First-principles data

| formula | space group | case | functional | volume per atom [Å³/atom] |
|---|---|---|---|---|
| GeSi<sub>2</sub>N<sub>4</sub> | Pm | (100) plane strained biaxially by -3% | GGA-PBEsol | 11 |
| IrAgCuIn | Pmmm | - | GGA-PBEsol | 15 |